Simulation summary

Task: estimate the r2SCAN+rVV10 result for Zr_Ti in iron titanium oxide Fe2TiO5 in C2/c (sublattice concentration 1/4).
Answer: substitution energy -0.67 eV

Q: What does PET-OMat-S (machine-learned potential) give for Ni_Co in TiRhCoIn intermetallic in I-4m2 (sublattice concentration 1/8)?
A: The substitution energy is -0.09 eV.

Q: What does r2SCAN+D3(BJ) give for Zn_Sn in Sn6SiO8 in I-4m2 (sublattice concentration 1/12)?
A: The substitution energy is 0.58 eV.

Q: What does DFT-r2SCAN give for Te_Se (site 2 of 2) in ordered HgS0.75Se0.25 in P3m1 (sublattice concentration 1/6)?
A: The substitution energy is 0.30 eV.